DFT results

Formula  Space group  Method  Remark  Result
tetragonal SnCdS2  P4/mmm  rVV10  -  crystal density 5.271 g/cm^3; avg. NN distance r_NN 2.852 angstrom; unit-cell parameter a 4.038 angstrom; lattice constant c 5.703 angstrom; mean distance between the cadmium site and the 3 closest atoms 2.853 angstrom
rhombohedral Pb2SeTe  R-3m  DFT-r2SCAN  without LO-TO splitting  highest optical phonon frequency at Γ 124 cm-1